{"compound": "MnN4H8Cl2", "space_group": "C2/m", "system": "neutral missing Cl atom, 45-atom simulation cell, with respect to the elemental phases", "method": "DFT (LDA)", "remark": "doubtful: it includes the strain energy of another functional's geometry", "defect formation enthalpy ΔHf [eV]": 4.19}
{"compound": "CuRh4Hf5", "space_group": "P4/mmm", "system": "(110) slab, 4.6 Å thick layer", "method": "DFT-PBEsol", "remark": "doubtful", "electronic DOS in a window of about ±0.2 eV centered on the Fermi energy [states/eV per atom]": 0.759}
{"compound": "Al6CuRu7", "space_group": "P4/mmm", "system": "Ge atom occupying an Al lattice site (site 2 of 3), dopant: Ge, 16.7%", "method": "DFT-PBEsol", "electronic DOS in a window of about ±0.4 eV centered on the Fermi energy [states/eV per atom]": 0.826}
{"compound": "SnGe3Te4", "space_group": "Pm", "system": "neutral Sn-on-Te antisite (site 4 of 4), 32-atom cell, from the pure elements", "method": "rVV10", "defect formation enthalpy ΔHf [eV]": 1.44}
{"compound": "SrYIr4", "space_group": "F-43m", "system": "Sc substituting for Y, 1 in 4", "method": "DFT-PBEsol", "electronic DOS in a window of about ±0.4 eV centered on the Fermi energy [states/eV per atom]": 0.772}
{"compound": "ordered AlAs0.5Sb0.5", "space_group": "Cm", "system": "neutral missing Al atom (next to 1 Al, 2 As and 4 Sb), calculated in a cell of 32 atoms", "method": "DFT (r2SCAN)", "electronic DOS in a window of about ±0.4 eV centered on the Fermi energy [states/eV per atom]": 0.301}
{"compound": "Pt6Ba2GeAs", "space_group": "R-3m", "system": "Pb atom occupying an As lattice site, 1-in-4 replacement", "method": "rev-vdW-DF2", "remark": "doubtful: it includes the strain energy of another functional's geometry", "substitution energy [eV]": 2.58}
{"compound": "Cu2La2O5", "space_group": "Pbam", "method": "N12", "electronic DOS in a window of about ±0.4 eV centered on the Fermi energy [states/eV per atom]": 0.256}
{"compound": "Au3Pd23CuY9", "space_group": "Cm", "method": "SG4", "electronic DOS in a window of about ±0.4 eV centered on the Fermi energy [states/eV per atom]": 0.482}
{"compound": "CuGe2As3", "space_group": "Imm2", "system": "(010) surface, 5.9 Å film", "method": "HISS+SOC", "calculated band gap [eV]": 0.00}
{"compound": "GdSF", "space_group": "P4/nmm", "system": "neutral F self-interstitial, 24-atom simulation cell, with respect to the elemental phases", "method": "SevenNet-0 (machine-learned potential)", "defect formation enthalpy ΔHf [eV]": -1.32}
{"compound": "Pt2WTiSi4", "space_group": "P4/mmm", "system": "Ta atom occupying a Ti lattice site, 1-in-4 replacement", "method": "AM05", "electronic DOS in a window of about ±0.4 eV centered on the Fermi energy [states/eV per atom]": 0.476}
{"compound": "NiCo2Ir", "space_group": "I-4m2", "system": "neutral missing Co atom (site 1 of 2), calculated in a cell of 32 atoms", "method": "DFT-PBEsol", "electronic DOS in a window of about ±0.4 eV centered on the Fermi energy [states/eV per atom]": 1.455, "DOS spin polarization near EF [%]": -17.15, "net spin magnetic moment per cell [μ_B]": 30.91, "highest spin moment of any atom [μ_B]": 1.614}
{"compound": "Ni8Ru", "space_group": "I4/mmm", "system": "(110) slab, 10.5 Å thick layer", "method": "hybrid DFT (HSE06)", "remark": "doubtful: the cells may be in different spin or electronic states, so their differences needn't come from the stated change", "electronic DOS in a window of about ±0.2 eV centered on the Fermi energy [states/eV per atom]": 0.216, "DOS spin polarization near EF [%]": 16.11}
{"compound": "Pt3Nb", "system": "(100) thin film, approximately 9 Å thick", "method": "DFT-PBEsol", "work function [eV]": 5.12}
{"compound": "Bi2CaO6", "space_group": "P-31m", "system": "La atom occupying a Ca lattice site, 1-in-6 replacement", "method": "hybrid DFT (HSE06)", "calculated largest gap near EF [eV]": 2.410, "calculated energy gap between occupied and unoccupied states [eV]": 0.000}